DFT results

compound, symmetry, case, theory, remark, formation energy E_f [eV]
Zr2O, P-3m1, "neutral O_{i}, 27-atom cell, O-rich", DFT-HSE06, doubtful: it includes the strain energy of another functional's geometry, -5.45
Ta2CrS6, C2/m, "neutral Va_{S} (next to 1 Cr and 2 Ta), 36-atom cell, from the pure elements", SevenNet-0 (machine-learned potential), doubtful: it includes the strain energy of another functional's geometry, 1.97
In5AlAs3Sb3, Pm, "neutral In_{As} (site 1 of 3), 24-atom cell, from the pure elements", DFT-HSE06, doubtful: it includes the strain energy of another functional's geometry, 2.04
MoPt2Si3, Pmc2_1, "neutral Pt_{Si} (next to 2 Mo, 4 Pt and 2 Si), 24-atom cell, from the pure elements", TM, doubtful: it includes the strain energy of another functional's geometry, 2.31
CsGaH4, Pnma, "neutral Cs_{i}, 48-atom cell, from the pure elements", DFT-HSE06, doubtful: it includes the strain energy of another functional's geometry, 2.12
MoRu4Al3, P4/mmm, "neutral Al vacancy (site 1 of 3), 32-atom cell, from the pure elements", DFT (LDA), doubtful: it includes the strain energy of another functional's geometry, 4.39
Y4Rh3Pt, P4/mmm, "neutral Rh vacancy (site 3 of 3), 32-atom cell, from the pure elements", r2SCAN+SOC, doubtful: it includes the strain energy of another functional's geometry, 1.50
YbRh2Si2, I4/mmm, "neutral Si-on-Rh antisite, 25-atom cell, from the pure elements", DFT-r2SCAN, -, 2.71
RuPt14Pd, P4/mmm, "neutral Ru-on-Pt antisite (site 2 of 5), 32-atom cell, from the pure elements", DFT-r2SCAN, -, 0.43
Y5BSe4, I4/m, "neutral Va_{B}, 40-atom cell, from the pure elements", optB88-vdW, doubtful: it includes the strain energy of another functional's geometry, 2.04
Ta2NbVO10, Amm2, "neutral vanadium self-interstitial, 28-atom cell, from the pure elements", DFT-HSE06, -, -3.66
Sc2MoAl3, R-3m, "neutral Mo_{Sc}, 24-atom cell, from the pure elements", DFT-r2SCAN, -, 1.68
NaAgGa2S4, I-4, "neutral Va_{Ga} (site 2 of 2), 32-atom cell, from the pure elements", MACE-MPA-0 (machine-learned potential), -, 4.55
CsRhSe2, R3m, "neutral Va_{Se} (site 1 of 2), 28-atom cell, from the pure elements", DFT-r2SCAN, -, 2.85
Hg3Zn5S8, Pm, "neutral Hg vacancy (site 1 of 3), 32-atom cell, from the pure elements", r2SCAN+D3(BJ), doubtful: it includes the strain energy of another functional's geometry, 2.85
Cd8S7Se, Pmm2, "neutral Va_{S} (site 1 of 5), 32-atom cell, from the pure elements", r2SCAN+D3(BJ)-ATM, -, 3.39